Computed values

Within HSE06, S_Te× (site 1 of 4) in Pb5SnS2Te4 in Pm (24-atom host supercell, chemical potentials taken from the elemental phases) (remark: doubtful: it includes the strain energy of another functional's geometry) is found to have a formation energy of -0.07 eV.
Within HSE06, YZn2Al2 in I4/mmm is found to have a density of states within about 0.4 eV of the Fermi level of 0.229 states/eV per atom, a shear modulus (Hill average) of 55.81 GPa, a Young's modulus (Hill average) of 136.8 GPa, an elastic constant C11 of 146.3 GPa, an elastic constant C12 of 42.08 GPa and an elastic constant C13 of 58.24 GPa.
Mo8IrRuPt4Ni2 in Imm2 was studied in PBEsol, where its theoretical band gap equals 0.00 eV.
the cesium mercury thallium chloride CsHgTlCl6 in P312 was studied in r2SCAN+rVV10 (remark: doubtful: it includes the strain energy of another functional's geometry), where its formation energy equals -1.20 eV/atom.
C_i× in zirconium tantalum molybdenum carbide Zr2Ta2MoC5 in C2/m (30-atom host supercell) was studied in r2SCAN+SOC, where its density of states within about 0.4 eV of the Fermi level equals 0.309 states/eV per atom.
Within r2SCAN+rVV10, a neutral In vacancy in Mg6InAl in P4/mmm (32-atom cell, from the pure elements) (remark: doubtful: it includes the strain energy of another functional's geometry) is found to have a formation energy of 1.39 eV.
Within r2SCAN, Pb substituting for Al in elpasolite Rb2NaAlF6 in Fm-3m (1 in 4) is found to have a net spin moment of the cell of 0.999 μB and a largest spin moment on one atom of 0.348 μB.
the osmium aluminum indium oxide Os2AlInO8 in P-1 was studied in MACE-MPA-0 (machine-learned potential), where its transverse speed of sound in a polycrystal equals 3.096 km/s and its elastic Debye temperature equals 462.3 K.